DFT-HSE06 run on CrPt2Pd [P4/mmm] finished: average DOS within approximately ±0.4 eV of the Fermi level = 0.702 states/eV per atom, spin polarization P close to the Fermi level = 45.81 %, largest atomic spin magnetic moment = 3.541 μ_B